amorphous arsenic-antimony-selenium (11 at.% As, 10 at.% Sb and 79 at.% Se) by r2SCAN+rVV10 (remark: a learned potential made the glass) → harmonic lattice specific heat C_V at 100 K 0.220 J g⁻¹ K⁻¹, harmonic lattice specific heat C_V at 150 K 0.257 J g⁻¹ K⁻¹, harmonic lattice specific heat C_V at 200 K 0.274 J g⁻¹ K⁻¹, harmonic lattice specific heat C_V at 250 K 0.283 J g⁻¹ K⁻¹, harmonic lattice specific heat C_V at 300 K 0.288 J g⁻¹ K⁻¹, harmonic lattice specific heat C_V at 400 K 0.294 J g⁻¹ K⁻¹
amorphous Si₂₉.₃Ca₈.₈O₅₀.₇N₁₁.₁ by r2SCAN+rVV10 (remark: a learned potential made the glass) → harmonic lattice specific heat C_V at 500 K 0.933 J g⁻¹ K⁻¹, harmonic lattice specific heat C_V at 600 K 0.990 J g⁻¹ K⁻¹
amorphous Si70P16Ca14 oxide by r2SCAN+rVV10 (remark: a learned potential made the glass; the cells have voids) → harmonic lattice specific heat C_V at 100 K 0.275 J g⁻¹ K⁻¹, harmonic lattice specific heat C_V at 150 K 0.423 J g⁻¹ K⁻¹, harmonic lattice specific heat C_V at 200 K 0.546 J g⁻¹ K⁻¹, harmonic lattice specific heat C_V at 250 K 0.647 J g⁻¹ K⁻¹, harmonic lattice specific heat C_V at 300 K 0.731 J g⁻¹ K⁻¹, harmonic lattice specific heat C_V at 400 K 0.859 J g⁻¹ K⁻¹
amorphous Si₂₉.₁P₃.₆O₆₇.₃ by r2SCAN+rVV10 (remark: a learned potential made the glass) → harmonic lattice specific heat C_V at 100 K 0.260 J g⁻¹ K⁻¹, harmonic lattice specific heat C_V at 150 K 0.409 J g⁻¹ K⁻¹, harmonic lattice specific heat C_V at 200 K 0.535 J g⁻¹ K⁻¹, harmonic lattice specific heat C_V at 250 K 0.641 J g⁻¹ K⁻¹, harmonic lattice specific heat C_V at 300 K 0.731 J g⁻¹ K⁻¹, harmonic lattice specific heat C_V at 400 K 0.870 J g⁻¹ K⁻¹
amorphous In₂₄.₄Al₁₅.₆O₆₀ by r2SCAN+rVV10 (remark: a learned potential made the glass) → harmonic lattice specific heat C_V at 500 K 0.526 J g⁻¹ K⁻¹, harmonic lattice specific heat C_V at 600 K 0.546 J g⁻¹ K⁻¹
amorphous germanium-antimony-tellurium-selenium (10 at.% Ge, 55 at.% Sb, 26 at.% Te and 9 at.% Se) by r2SCAN+rVV10 (remark: a learned potential made the glass) → harmonic lattice specific heat C_V at 100 K 0.177 J g⁻¹ K⁻¹, harmonic lattice specific heat C_V at 150 K 0.197 J g⁻¹ K⁻¹, harmonic lattice specific heat C_V at 200 K 0.206 J g⁻¹ K⁻¹, harmonic lattice specific heat C_V at 250 K 0.210 J g⁻¹ K⁻¹, harmonic lattice specific heat C_V at 300 K 0.212 J g⁻¹ K⁻¹, harmonic lattice specific heat C_V at 400 K 0.215 J g⁻¹ K⁻¹
amorphous Si₁₈.₆B₇.₈La₆.₃Sr₄.₅O₆₂.₈ by r2SCAN+rVV10 (remark: a learned potential made the glass) → harmonic lattice specific heat C_V at 500 K 0.699 J g⁻¹ K⁻¹, harmonic lattice specific heat C_V at 600 K 0.740 J g⁻¹ K⁻¹
amorphous Hf57Ti24Al11Si8 oxide by r2SCAN+rVV10 (remark: a learned potential made the glass) → harmonic lattice specific heat C_V at 500 K 0.429 J g⁻¹ K⁻¹, harmonic lattice specific heat C_V at 600 K 0.446 J g⁻¹ K⁻¹
amorphous Si₂₁.₁Al₁₂Sr₃.₃O₆₃.₆ by r2SCAN+rVV10 (remark: a learned potential made the glass) → harmonic lattice specific heat C_V at 500 K 0.905 J g⁻¹ K⁻¹, harmonic lattice specific heat C_V at 600 K 0.960 J g⁻¹ K⁻¹
amorphous Al70B25Zr5 oxynitride with 23% N by r2SCAN+rVV10 (remark: a learned potential made the glass) → harmonic lattice specific heat C_V at 500 K 0.997 J g⁻¹ K⁻¹, harmonic lattice specific heat C_V at 600 K 1.06 J g⁻¹ K⁻¹
amorphous Si₂₀.₅Li₁₃.₇Ge₆O₅₉.₈ by r2SCAN+rVV10 (remark: a learned potential made the glass) → harmonic lattice specific heat C_V at 500 K 0.988 J g⁻¹ K⁻¹, harmonic lattice specific heat C_V at 600 K 1.04 J g⁻¹ K⁻¹
amorphous Si₂₃.₉B₆La₅.₃O₆₄.₈ by r2SCAN+rVV10 (remark: a learned potential made the glass) → harmonic lattice specific heat C_V at 100 K 0.241 J g⁻¹ K⁻¹, harmonic lattice specific heat C_V at 150 K 0.358 J g⁻¹ K⁻¹, harmonic lattice specific heat C_V at 200 K 0.455 J g⁻¹ K⁻¹, harmonic lattice specific heat C_V at 250 K 0.537 J g⁻¹ K⁻¹, harmonic lattice specific heat C_V at 300 K 0.605 J g⁻¹ K⁻¹, harmonic lattice specific heat C_V at 400 K 0.710 J g⁻¹ K⁻¹
amorphous germanium-tellurium-selenium (17 at.% Ge, 33 at.% Te and 50 at.% Se) by r2SCAN+rVV10 (remark: a learned potential made the glass) → harmonic lattice specific heat C_V at 100 K 0.196 J g⁻¹ K⁻¹, harmonic lattice specific heat C_V at 150 K 0.227 J g⁻¹ K⁻¹, harmonic lattice specific heat C_V at 200 K 0.242 J g⁻¹ K⁻¹, harmonic lattice specific heat C_V at 250 K 0.249 J g⁻¹ K⁻¹, harmonic lattice specific heat C_V at 300 K 0.254 J g⁻¹ K⁻¹, harmonic lattice specific heat C_V at 400 K 0.259 J g⁻¹ K⁻¹
amorphous Si₂₃.₄Zn₉.₃Al₄.₅O₆₂.₈ by r2SCAN+rVV10 (remark: a learned potential made the glass) → harmonic lattice specific heat C_V at 100 K 0.260 J g⁻¹ K⁻¹, harmonic lattice specific heat C_V at 150 K 0.391 J g⁻¹ K⁻¹, harmonic lattice specific heat C_V at 200 K 0.500 J g⁻¹ K⁻¹, harmonic lattice specific heat C_V at 250 K 0.589 J g⁻¹ K⁻¹, harmonic lattice specific heat C_V at 300 K 0.662 J g⁻¹ K⁻¹, harmonic lattice specific heat C_V at 400 K 0.772 J g⁻¹ K⁻¹
amorphous iron-cobalt-boron (58 at.% Fe, 18 at.% Co and 24 at.% B) by r2SCAN (remark: a learned potential made the glass) → harmonic lattice specific heat C_V at 100 K 0.224 J g⁻¹ K⁻¹, harmonic lattice specific heat C_V at 150 K 0.328 J g⁻¹ K⁻¹, harmonic lattice specific heat C_V at 200 K 0.393 J g⁻¹ K⁻¹, harmonic lattice specific heat C_V at 250 K 0.434 J g⁻¹ K⁻¹, harmonic lattice specific heat C_V at 300 K 0.462 J g⁻¹ K⁻¹, harmonic lattice specific heat C_V at 400 K 0.495 J g⁻¹ K⁻¹
amorphous B₂₀Al₁₂.₂Si₁₁.₃O₂₈.₃N₂₈.₃ by r2SCAN+rVV10 (remark: a learned potential made the glass) → harmonic lattice specific heat C_V at 500 K 1.09 J g⁻¹ K⁻¹, harmonic lattice specific heat C_V at 600 K 1.18 J g⁻¹ K⁻¹
amorphous Si95Zr5 oxynitride with 23% N by r2SCAN+rVV10 (remark: a learned potential made the glass) → harmonic lattice specific heat C_V at 500 K 0.919 J g⁻¹ K⁻¹, harmonic lattice specific heat C_V at 600 K 0.982 J g⁻¹ K⁻¹
amorphous tungsten-nickel (74 at.% W and 26 at.% Ni) by r2SCAN (remark: a learned potential made the glass) → harmonic lattice specific heat C_V at 100 K 0.111 J g⁻¹ K⁻¹, harmonic lattice specific heat C_V at 150 K 0.136 J g⁻¹ K⁻¹, harmonic lattice specific heat C_V at 200 K 0.147 J g⁻¹ K⁻¹, harmonic lattice specific heat C_V at 250 K 0.153 J g⁻¹ K⁻¹, harmonic lattice specific heat C_V at 300 K 0.157 J g⁻¹ K⁻¹, harmonic lattice specific heat C_V at 400 K 0.160 J g⁻¹ K⁻¹
amorphous iron-cobalt-boron-phosphorus (48 at.% Fe, 17 at.% Co, 14 at.% B and 21 at.% P) by r2SCAN (remark: a learned potential made the glass) → harmonic lattice specific heat C_V at 100 K 0.238 J g⁻¹ K⁻¹, harmonic lattice specific heat C_V at 150 K 0.345 J g⁻¹ K⁻¹, harmonic lattice specific heat C_V at 200 K 0.410 J g⁻¹ K⁻¹, harmonic lattice specific heat C_V at 250 K 0.451 J g⁻¹ K⁻¹, harmonic lattice specific heat C_V at 300 K 0.478 J g⁻¹ K⁻¹, harmonic lattice specific heat C_V at 400 K 0.509 J g⁻¹ K⁻¹
amorphous La38Ti33Zr29 oxide by r2SCAN+rVV10 (remark: a learned potential made the glass) → harmonic lattice specific heat C_V at 100 K 0.188 J g⁻¹ K⁻¹, harmonic lattice specific heat C_V at 150 K 0.281 J g⁻¹ K⁻¹, harmonic lattice specific heat C_V at 200 K 0.351 J g⁻¹ K⁻¹, harmonic lattice specific heat C_V at 250 K 0.402 J g⁻¹ K⁻¹, harmonic lattice specific heat C_V at 300 K 0.438 J g⁻¹ K⁻¹, harmonic lattice specific heat C_V at 400 K 0.484 J g⁻¹ K⁻¹
amorphous IGZO (In:Ga:Zn = 56:24:20) by r2SCAN+rVV10 (remark: a learned potential made the glass) → harmonic lattice specific heat C_V at 100 K 0.185 J g⁻¹ K⁻¹, harmonic lattice specific heat C_V at 150 K 0.266 J g⁻¹ K⁻¹, harmonic lattice specific heat C_V at 200 K 0.327 J g⁻¹ K⁻¹, harmonic lattice specific heat C_V at 250 K 0.371 J g⁻¹ K⁻¹, harmonic lattice specific heat C_V at 300 K 0.404 J g⁻¹ K⁻¹, harmonic lattice specific heat C_V at 400 K 0.444 J g⁻¹ K⁻¹
amorphous Hf₁₄.₃Si₁₁.₂Al₉.₄O₆₅.₁ by r2SCAN+rVV10 (remark: a learned potential made the glass) → harmonic lattice specific heat C_V at 100 K 0.152 J g⁻¹ K⁻¹, harmonic lattice specific heat C_V at 150 K 0.236 J g⁻¹ K⁻¹, harmonic lattice specific heat C_V at 200 K 0.305 J g⁻¹ K⁻¹, harmonic lattice specific heat C_V at 250 K 0.360 J g⁻¹ K⁻¹, harmonic lattice specific heat C_V at 300 K 0.404 J g⁻¹ K⁻¹, harmonic lattice specific heat C_V at 400 K 0.466 J g⁻¹ K⁻¹
amorphous Ta₁₉.₃Si₁₀.₈O₆₉.₉ by r2SCAN+rVV10 (remark: a learned potential made the glass) → harmonic lattice specific heat C_V at 100 K 0.146 J g⁻¹ K⁻¹, harmonic lattice specific heat C_V at 150 K 0.216 J g⁻¹ K⁻¹, harmonic lattice specific heat C_V at 200 K 0.271 J g⁻¹ K⁻¹, harmonic lattice specific heat C_V at 250 K 0.315 J g⁻¹ K⁻¹, harmonic lattice specific heat C_V at 300 K 0.349 J g⁻¹ K⁻¹, harmonic lattice specific heat C_V at 400 K 0.398 J g⁻¹ K⁻¹
amorphous zirconium-nickel (62 at.% Zr and 38 at.% Ni) by r2SCAN (remark: a learned potential made the glass) → harmonic lattice specific heat C_V at 100 K 0.222 J g⁻¹ K⁻¹, harmonic lattice specific heat C_V at 150 K 0.267 J g⁻¹ K⁻¹, harmonic lattice specific heat C_V at 200 K 0.287 J g⁻¹ K⁻¹, harmonic lattice specific heat C_V at 250 K 0.297 J g⁻¹ K⁻¹, harmonic lattice specific heat C_V at 300 K 0.303 J g⁻¹ K⁻¹, harmonic lattice specific heat C_V at 400 K 0.308 J g⁻¹ K⁻¹
amorphous Hf₂₄.₃Ti₉O₆₆.₇ by r2SCAN+rVV10 (remark: a learned potential made the glass) → harmonic lattice specific heat C_V at 500 K 0.379 J g⁻¹ K⁻¹, harmonic lattice specific heat C_V at 600 K 0.393 J g⁻¹ K⁻¹
amorphous Zr₁₁.₈Hf₈.₆Nb₇.₆Y₄.₉O₆₇.₁ by r2SCAN+rVV10 (remark: a learned potential made the glass) → harmonic lattice specific heat C_V at 500 K 0.462 J g⁻¹ K⁻¹, harmonic lattice specific heat C_V at 600 K 0.477 J g⁻¹ K⁻¹
amorphous Si₂₃.₃Zr₈.₁B₂.₄O₆₆.₃ by r2SCAN+rVV10 (remark: a learned potential made the glass; the cells have voids) → harmonic lattice specific heat C_V at 500 K 0.807 J g⁻¹ K⁻¹, harmonic lattice specific heat C_V at 600 K 0.856 J g⁻¹ K⁻¹
amorphous silicon-carbon-nitrogen-oxygen (26 at.% Si, 53 at.% C, 14 at.% N and 7 at.% O, ρ = 2.955 g/cm³) by r2SCAN+rVV10 (remark: a learned potential made the glass) → harmonic lattice specific heat C_V at 100 K 0.154 J g⁻¹ K⁻¹, harmonic lattice specific heat C_V at 150 K 0.305 J g⁻¹ K⁻¹, harmonic lattice specific heat C_V at 200 K 0.455 J g⁻¹ K⁻¹, harmonic lattice specific heat C_V at 250 K 0.593 J g⁻¹ K⁻¹, harmonic lattice specific heat C_V at 300 K 0.716 J g⁻¹ K⁻¹, harmonic lattice specific heat C_V at 400 K 0.912 J g⁻¹ K⁻¹
amorphous Zr₂₄.₇Hf₆.₇Si₂O₆₆.₇ by r2SCAN+rVV10 (remark: a learned potential made the glass) → harmonic lattice specific heat C_V at 100 K 0.158 J g⁻¹ K⁻¹, harmonic lattice specific heat C_V at 150 K 0.248 J g⁻¹ K⁻¹, harmonic lattice specific heat C_V at 200 K 0.318 J g⁻¹ K⁻¹, harmonic lattice specific heat C_V at 250 K 0.370 J g⁻¹ K⁻¹, harmonic lattice specific heat C_V at 300 K 0.408 J g⁻¹ K⁻¹, harmonic lattice specific heat C_V at 400 K 0.457 J g⁻¹ K⁻¹
amorphous La₁₅Hf₁₂.₄Al₁₀.₁O₆₂.₅ by r2SCAN+rVV10 (remark: a learned potential made the glass) → harmonic lattice specific heat C_V at 500 K 0.401 J g⁻¹ K⁻¹, harmonic lattice specific heat C_V at 600 K 0.414 J g⁻¹ K⁻¹
amorphous Si₀.₈₄₉N₀.₁₅₁:H (7 at.% H, ρ = 2.344 g/cm³) by r2SCAN+rVV10 (remark: a learned potential made the glass) → harmonic lattice specific heat C_V at 500 K 0.891 J g⁻¹ K⁻¹, harmonic lattice specific heat C_V at 600 K 0.925 J g⁻¹ K⁻¹
amorphous IGZO (Ga:In:Zn = 39:39:22) by r2SCAN+rVV10 (remark: a learned potential made the glass) → harmonic lattice specific heat C_V at 100 K 0.193 J g⁻¹ K⁻¹, harmonic lattice specific heat C_V at 150 K 0.278 J g⁻¹ K⁻¹, harmonic lattice specific heat C_V at 200 K 0.343 J g⁻¹ K⁻¹, harmonic lattice specific heat C_V at 250 K 0.391 J g⁻¹ K⁻¹, harmonic lattice specific heat C_V at 300 K 0.426 J g⁻¹ K⁻¹, harmonic lattice specific heat C_V at 400 K 0.470 J g⁻¹ K⁻¹